Computed values

With rev-vdW-DF2//r²SCAN+rVV10, we obtain for the reaction NH2(surface) + HCl(g) → Cl(surface) + NH3(g) on rearranged NH2/NH-terminated amorphous Si3N4 after replacement of 1.7 NH2/nm² with Cl (1.16 nm² supercell) (remark: not checked against measurements; its edge-sharing tetrahedra may be unusually reactive; one patch of a glass that a learned potential made) a mean ΔE_rxn from zero up to this coverage of -0.49 eV and a mean differential reaction energy over the coverage step from 0.9 per nm² to this coverage of -0.41 eV.
With RPBE//r²SCAN+rVV10, we obtain for the reaction OH(surface) + 1/2 Br2(g) → Br(surface) + 1/2 O2(g) + 1/2 H2(g) on hydroxylated α-Al2O3(0001), with 15.3 bridging OH per nm², after replacing 5.1 OH per nm² by Br (1.37 nm² cell) (remark: not checked against measurements; a rebuilt layer, which a real surface needn't reach) a mean ΔE_rxn from zero up to this coverage of 2.03 eV.
Calculations on the reaction H(g) → H(surface) on clean Al(100) surface after uptake of 0.8 H atoms/nm² (1.27 nm² supercell) with r²SCAN+rVV10 (remark: this method missed its lab check) yield a mean ΔE_rxn from zero up to this coverage of -2.30 eV.
Calculations on the reaction O(g) → O(surface) on O-covered NiAl(110) at a coverage of 4.3 O atoms/nm², starting from the clean surface (0.92 nm² supercell) with RPBE//r²SCAN+rVV10 (remark: r2SCAN+rVV10 missed its lab check) yield a mean ΔE_rxn from zero up to this coverage of -5.86 eV.
With RPBE//r²SCAN+rVV10, we obtain for the reaction HBr(g) → Br(surface) + 1/2 H2(g) on initially bare Cu(111), after adsorbing 9.1 Br per nm² (0.66 nm² cell) (remark: r2SCAN+rVV10 missed its lab check; a rebuilt layer, which a real surface needn't reach) a mean ΔE_rxn from zero up to this coverage of -0.32 eV.
Calculations on the reaction Cl(surface) + 1/2 F2(g) → F(surface) + 1/2 Cl2(g) on Si0.5Ge0.5(100)-(2×1), initially with one Cl on each dimer atom, in which 3.3 Cl per nm² have been swapped for F (1.23 nm² supercell) with HSE06//r²SCAN+rVV10 (remark: r2SCAN+rVV10 missed its lab check on metals; one random arrangement of the alloy) yield a mean ΔE_rxn from zero up to this coverage of -2.12 eV.
Calculations on the reaction 1/2 H2(g) → H(surface) on Si(111), with one H on each top Si atom, after adsorbing 1.7 H per nm² (1.15 nm² cell) with rev-vdW-DF2//r²SCAN+rVV10 (remark: r2SCAN+rVV10 missed its lab check on metals; a rebuilt layer, which a real surface needn't reach) yield a mean ΔE_rxn from zero up to this coverage of 0.29 eV.
With r²SCAN+rVV10, we obtain for the reaction O(surface) + H2S(g) → S(surface) + H2O(g) on initially bare (-111)-oriented monoclinic ZrO2 with 0.8 × 10¹⁴ S atoms/cm² incorporated in place of O (1.33 nm² supercell) (remark: not checked against measurements) a mean ΔE_rxn from zero up to this coverage of -0.47 eV.
Calculations on the reaction HF(g) → F(surface) + 1/2 H2(g) on initially bare Ge(100), with buckled dimers (p(2×2)), after adsorbing 1.6 F per nm² (1.28 nm² cell) with HSE06//r²SCAN+rVV10 (remark: r2SCAN+rVV10 missed its lab check on metals) yield a mean ΔE_rxn from zero up to this coverage of -0.80 eV.
Calculations on the reaction H2O(g) → O(surface) + H2(g) on initially bare Ru(0001), after adsorbing 1.3 O per nm² (0.76 nm² cell) with r²SCAN+rVV10 (remark: this method missed its lab check) yield a mean ΔE_rxn from zero up to this coverage of -0.79 eV.
Calculations on the reaction OH(surface) + HBr(g) → Br(surface) + H2O(g) on hydroxylated monoclinic HfO2(001), with 7.6 bridging OH per nm², after replacing 0.9 OH per nm² by Br (1.05 nm² cell) with HSE06//r²SCAN+rVV10 (remark: not checked against measurements) yield a mean ΔE_rxn from zero up to this coverage of -0.07 eV.
With rev-vdW-DF2//r²SCAN+rVV10, we obtain for the reaction OH(surface) + HCl(g) → Cl(surface) + H2O(g) on AlN(10-10), with one OH on each top Al and one H on each top N, after replacing 1.1 OH per nm² by Cl (0.93 nm² supercell) (remark: not checked against measurements; the starting surface has a lower form) a mean ΔE_rxn from zero up to this coverage of -0.17 eV.
Calculations on the reaction 1/2 H2(g) → H(surface) on clean Pd(111) surface after uptake of 1.3 H atoms/nm² (0.79 nm² supercell) with RPBE//r²SCAN+rVV10 (remark: r2SCAN+rVV10 missed its lab check; its electronic state is in doubt; r2SCAN+rVV10's magnetism here may be an artefact) yield a mean ΔE_rxn from zero up to this coverage of -0.34 eV.
Calculations on the reaction HF(g) → F(surface) + 1/2 H2(g) on F-covered TiN(100) at a coverage of 5.6 F atoms/nm², starting from the clean surface (0.71 nm² supercell) with RPBE//r²SCAN+rVV10 (remark: not checked against measurements) yield a mean ΔE_rxn from zero up to this coverage of -1.31 eV.
With r²SCAN+rVV10, we obtain for the reaction HI(g) → I(surface) + 1/2 H2(g) on initially bare RuAl(110), after adsorbing 4.0 I per nm² (1.00 nm² cell) (remark: this method missed its lab check; r2SCAN+rVV10's magnetism here may be an artefact) a mean ΔE_rxn from zero up to this coverage of -2.32 eV.
With rev-vdW-DF2//r²SCAN+rVV10, we obtain for the reaction F(g) → F(surface) on F-covered InP(110) at a coverage of 8.2 F atoms/nm², starting from the clean surface (1.47 nm² supercell) (remark: r2SCAN+rVV10 missed its lab check on metals; a rebuilt layer, which a real surface needn't reach) a mean ΔE_rxn from zero up to this coverage of -4.49 eV.
Calculations on the reaction HBr(g) → Br(surface) + 1/2 H2(g) on clean Ag(100) surface after uptake of 9.0 Br atoms/nm² (1.33 nm² supercell) with rev-vdW-DF2//r²SCAN+rVV10 (remark: r2SCAN+rVV10 missed its lab check; a rebuilt layer, which a real surface needn't reach) yield a mean ΔE_rxn from zero up to this coverage of -0.87 eV.
With r²SCAN+rVV10, we obtain for the reaction 1/2 H2(g) → H(surface) on clean Ni(100) surface after uptake of 16.7 H atoms/nm² (0.96 nm² supercell) (remark: this method missed its lab check) a mean ΔE_rxn from zero up to this coverage of -0.61 eV and a mean differential reaction energy over the coverage step from 12.5 per nm² to this coverage of -0.59 eV.
With rev-vdW-DF2//r²SCAN+rVV10, we obtain for the reaction O(surface) + 2 HBr(g) → 2 Br(surface) + H2O(g) on initially bare (110) surface of rutile TiO2 after exchanging 1.7 oxygen atoms per square nanometer for 2 bromine atoms apiece (1.15 nm² supercell) (remark: not checked against measurements; a rebuilt layer, which a real surface needn't reach; sensitive to the slab's thickness) a mean ΔE_rxn from zero up to this coverage of -1.08 eV and a mean differential reaction energy over the coverage step from 0.9 per nm² to this coverage of -1.00 eV.
Calculations on the reaction N(g) → N(surface) on clean Mo(100) surface after uptake of 10.1 N atoms/nm² (0.79 nm² supercell) with RPBE//r²SCAN+rVV10 (remark: r2SCAN+rVV10 missed its lab check; a rebuilt layer, which a real surface needn't reach; r2SCAN+rVV10's magnetism here may be an artefact) yield a mean ΔE_rxn from zero up to this coverage of -6.59 eV.
With RPA@PBEsol//r²SCAN+rVV10, we obtain for the reaction HCl(g) → HCl(surface, split or whole) on OH-terminated amorphous SiO2 (restructured, HCl uptake of 1.4 molecules nm⁻²) (1.45 nm² supercell) (remark: not checked against measurements; a rebuilt layer, which a real surface needn't reach; one patch of a glass that a learned potential made) a mean ΔE_rxn from zero up to this coverage of -0.49 eV.